Computed values

Within r2SCAN+D3(BJ)-ATM, CsKRbIrH6 in F-43m (remark: doubtful: the cell and its end members may not have kept one structure) is found to have a ΔH_mix relative to Cs2RbIrH6 (Fm-3m) and K2RbIrH6 (Fm-3m) of 9.278 meV/atom.